First-principles data

[PET-MAD-S 1.6 (machine-learned potential)] W2Mo in P-3m1, -0.75% biaxial strain in the (0001) plane: E(ε) − E(0) = 2.181 meV atom⁻¹, ⟨σ∥⟩ (tension positive) = -2.948 GPa
[PET-OMat-S (machine-learned potential)] CSi2 in C2/m: atomic volume = 13.4 Å^3/atom
[MACE-MPA-0 (machine-learned potential)] Hf3MoC2N2 in P4mm: Voigt–Reuss–Hill shear modulus = 148.1 GPa, E_Hill = 378.1 GPa, C11 = 501.2 GPa, C12 = 212.4 GPa, C13 = 157.3 GPa, C33 = 484.3 GPa
[GGA-PBEsol] ordered Cd0.5Hg0.5S in R3m (remark: doubtful: the gap is so narrow that the bands may be crossed or inverted): calculated bandgap = 0.09 eV
[AM05] AuCuV2Te4 in P-6m2 (remark: doubtful: it includes the strain energy of another functional's geometry): enthalpy of formation = 0.02 eV per atom
[r²SCAN] AuBNBr in P3m1, at the lattice parameters of AuBNCl: mean Fermi velocity ⟨vF⟩ = 2.049 10⁵ m/s
[PET-OMAD-S (machine-learned potential)] WSe3 in Pm-3m (remark: without LO-TO splitting): highest Γ-point phonon frequency = 250 cm^-1
[MACE-MPA-0 (machine-learned potential)] ordered Hf1.5Zr0.5CN in P4mm: enthalpy of formation = -1.44 eV per atom
[GGA-PBEsol] ordered InP0.25As0.5Sb0.25 in Pmm2, -1.2% isotropic strain within the (001) plane: atomic volume = 28.7 Å^3/atom
[GGA-PBE] LiBiO3 in R-3, on the lattice of LiNbO3 (remark: without LO-TO splitting): highest Γ-point phonon frequency = 586 cm^-1
[r²SCAN] PdMnSb in F-43m, at the lattice parameters of NiMnSb: mean density of states in a window of roughly ±0.2 eV centred on EF = 0.232 states/eV per atom, mean Fermi velocity ⟨vF⟩ = 9.443 10⁵ m/s, spin polarization near EF = 55.52 %, maximum site-projected spin moment = 3.960 Bohr magnetons [experiment: unstrained PdMnSb (half-Heusler, F-43m): ordered moment 3.95 μB (for Mn, spin moment only, XMCD sum rules)]
[r²SCAN] NaH in Fm-3m, -1% isotropic strain within the (001) plane: E(ε) − E(0) = 0.902 meV atom⁻¹, ⟨σ∥⟩ (tension positive) = -0.603 GPa
[HSE06@PBE] SnBiSbTe4, sheet, +3% uniaxial strain in its plane, at right angles to a shortest lattice vector: E_vac − E_VBM = 5.25 eV
[MACE-MPA-0 (machine-learned potential)] ordered In0.5Ga0.5Sb0.375As0.625 in P3m1 (remark: without LO-TO splitting): highest Γ-point phonon frequency = 232 cm^-1
[LDA] MnCoPdNi in Pmm2, +1% isotropic strain within the (010) plane: magnetic moment = 1.47 μB/atom
[revPBE] TaNbSe5 in I4mm: atomic volume = 41.1 Å^3/atom
[GGA-PBEsol] ordered Ba0.5Ca0.5ZrO3 in Fm-3m: mass density = 5.304 g/cm^3, mean NN distance = 2.246 Å, unit-cell edge length a = 8.296 Å, average distance from the Zr site to its 6 nearest neighbors = 2.074 Å
[GGA-PBE] ZnB4Ge in Pmmm (remark: doubtful: it includes the strain energy of another functional's geometry): enthalpy of formation = 0.45 eV per atom
[GGA-PBEsol] CuGa5S8 in P-42m (remark: doubtful): calculated bandgap = 0.95 eV [experiment: CuGa5S8 (amorphous): band gap 2.0 eV (film, spray pyrolysis)]
[HSE06@PBE] Ge6TeS2Se3 in Cm: calculated bandgap = 0.26 eV
[WC] Cu3Co in Fm-3m, at the lattice parameters of Cu3Al: magnetic moment = 0.39 μB/atom
[PBEsol+U] Ca2TiSnO6 in P4mm: calculated direct band gap = 2.965 eV
[r²SCAN] AuAlS2 in P-3m1: atomic volume = 17.5 Å^3/atom
[LDA] GaAlN2 in R-3m, at 12 GPa: calculated bandgap = 2.68 eV